- Ge2Si3 [P-1], As substituting for Ge (next to 2 Ge and 2 Si), 1 in 16: PET-MAD-S 1.6 (machine-learned potential) substitutional energy 0.24 eV
- AlFeCoNi [I4/mmm]: DFT-PBE (remark: doubtful: it includes the strain energy of another functional's geometry) E<sub>f</sub> -0.31 eV atom⁻¹
- ordered Ge<sub>1.5</sub>Si<sub>1.5</sub>C [R3m, No. 160], neutral silicon antisite on the germanium site (next to 4 Si), 32-atom host supercell, chemical potentials taken from the elemental phases: PET-OMat-S (machine-learned potential) E<sub>f</sub> -0.26 eV
- TbLaTe<sub>6</sub> [Amm2, No. 38], free-standing 2D crystal, 2-layer stack: PBE+D3(BJ) (remark: not the ground state) maximum site-projected spin moment 5.852 μ_B
- TiTaGe<sub>2</sub>Si<sub>2</sub> (100) [C2, No. 5], film thickness 8.5 Å: vdW-DF DOS near E<sub>F</sub> (about ±0.2 eV) 0.611 states/eV per atom
- L10 AuCu (110), film thickness 10.3 Å: DFT-PBE (remark: doubtful) DOS near E<sub>F</sub> (about ±0.2 eV) 0.368 states/eV per atom
- Hf3S2Se2Te2 [C2/m], sheet, 1 layer: rev-vdW-DF2 nearest-neighbor distance averaged over all atoms 2.653 Å, separation of the outermost nuclei along the surface normal 3.809 Å, lattice parameter along the a axis 3.776 Å, lattice parameter b 19.53 Å
- 4H-ZnS [P63mc], Bi substituting for Zn (site 1 of 2), 1 in 16: DFT-PBEsol (remark: doubtful: the moment doesn't fit the electron count, so bands are partly filled on this k-mesh) net magnetic moment of the simulation cell (spin only) 0.890 μ_B, maximum site-projected spin moment 0.242 μ_B
- NiAs<sub>2</sub>, (111)-oriented film, ≈10 Å thick, As → Sb substitution at the outermost As sites: DFT-PBEsol nearest-neighbor distance averaged over all atoms 2.503 Å, separation of the outermost nuclei along the surface normal 8.889 Å, nearest-neighbour distance from a substitution site to the rest of the slab 2.642 Å
- SbNbTe<sub>4</sub> [P2/m, No. 10], substitutional tin on the niobium site, on 1 of 4 sublattice sites: DFT-PBE DOS near E<sub>F</sub> (about ±0.4 eV) 0.496 states/eV per atom
- ordered W<sub>0.375</sub>Mo<sub>0.625</sub>N [Cm, No. 8], neutral nitrogen vacancy defect (site 6 of 6), 32-atom host supercell, chemical potentials taken from the elemental phases: DFT-PBE E<sub>f</sub> 1.57 eV
- 3C-SiC (110) [F-43m, No. 216], H-capped slab of thickness 7.7 Å: PBE0@PBE EA 2.45 eV
- WTe2 [Pmn21], sheet, 2 layers: PBE+D3(BJ) DOS near E<sub>F</sub> (about ±0.2 eV) 0.191 states/eV per atom
- Cd<sub>2</sub>Ag<sub>2</sub>AsPO<sub>8</sub> [Amm2, No. 38]: DFT-PBEsol conduction-band effective mass 0.30 m_0
- orthorhombic ZnGeN2 [Pna21], (100) surface, 5.4 Å film: DFT-PBEsol nearest-neighbor distance averaged over all atoms 1.815 Å, extent of the slab's atomic coordinates along the surface normal 3.896 Å, minimum interatomic distance 1.780 Å
- NbWSe<sub>4</sub> [P-6m2, No. 187], substitutional vanadium on the tungsten site, on 1 of 4 sublattice sites: DFT-r2SCAN (remark: doubtful: it includes the strain energy of another functional's geometry) substitutional energy -0.34 eV